Simulation summary

Within DFT (PBE), the (010) surface of W2GeSi3 (Cmmm) (7.9 Å film) is found to have a DOS near EF (about ±0.2 eV) of 0.555 states/eV per atom.